We ran r2SCAN-L on tetragonal V2Pt3Zn (P4/mmm) and found that its DOS within ~0.4 eV of E_F is 0.710 states/eV per atom.
When orthorhombic YSc3As3S (Amm2) is calculated with LDA, the DOS within ~0.4 eV of E_F is 0.266 states/eV per atom.
We ran MS-PBEl on cubic Mn3Si (Pm-3n) and found that its DOS within ~0.4 eV of E_F is 1.220 states/eV per atom, its spin polarization around the Fermi energy is 36.55 % and its max. atomic spin moment m_s is 0.744 μ_B. Experimentally, Mn3Si (DO3, Fm-3m) has an ordered moment of 1.7 μB (for Mn, B site, neutron diffraction).
When monoclinic ordered VSe0.75S1.25 (Cm) is calculated with vdW-DF2, the DOS within ~0.4 eV of E_F is 0.662 states/eV per atom, the spin polarization around the Fermi energy is 37.68 % and the max. atomic spin moment m_s is 0.998 μ_B.